Simulation summary

At the ωB97X-D3(BJ) level, gaseous InBr3(C2H4)⁺ (doublet, cation of: tribromo(ethylene)indium) shows a smallest Br-In-C2H4 angle of 105 degrees and a largest Br-In-C2H4 angle of 106 degrees.